DFT results

| formula | space group | case | method | work of adhesion to Cu(001) (r2SCAN+rVV10) [J m-2] | W_ad/W_coh with Cu(001) (r²SCAN+rVV10) |
|---|---|---|---|---|---|
| tetragonal Er2Ta3Ir15 | P4/mmm | partner: Cu(001) | r2SCAN+rVV10 | 4.17 | 1.02 |